Calculated properties

r2SCAN run on antiperovskite PdCo₃N finished: formation energy from the elements = -0.02 eV/atom
derived from r²SCAN+U and from harmonic phonons (PBEsol) run on ULi₄O₅ (space group I4/m, #87) finished: PBEsol harmonic phonon heat capacity per unit volume at 298 K = 3.31 MJ/(m³·K)
PBEsol run on PdIrSc₂ (space group Fm-3m, #225) finished: density = 9.62 g cm⁻³, DOS at EF = 0.49 per eV per atom
r²SCAN+D4 run on Si₂OBr₂ (space group C2/m, #12) finished: formation energy from the elements = -1.20 eV/atom
r²SCAN+rVV10 run on KH4ClF4 (space group R3) finished: formation energy from the elements = -1.76 eV/atom
rev-vdW-DF2 run on GaTeCl (space group Pnnm, #58) finished: density = 4.45 g cm⁻³, decomposition energy ΔEd (compound minus competing phases) = -47 meV atom⁻¹; vs experimental value: GaTeCl (phase not stated): density 4.17 g/cm³
r2SCAN run on WCrCo2B2 (space group Pmn21) finished: maximum local moment m_max = 1.89 μB, saturation magnetisation μ_0M_s = 0.00 T, abs(P(EF)) = 0.0 %, energy of the lowest non-ferromagnetic order relative to the ferromagnetic state = -72 meV per magnetic atom
r²SCAN+rVV10 run on Zn₃PIBr₂ (space group Pm, #6) finished: formation energy from the elements = -0.68 eV/atom
r²SCAN+D3 run on tetragonal scheelite VBiO₄ finished: net spin moment = 0.00 μB per atom
r²SCAN+rVV10 run on Hg2ZnF4 (space group C2/c) finished: net spin moment = 0.00 μB per atom
r2SCAN run on SrHF (space group P-62m) finished: calculated energy band gap = 5.01 eV
r2SCAN run on Zn₂CuYO₄ (space group P-3m1, #164) finished: net spin moment = 0.00 μB per atom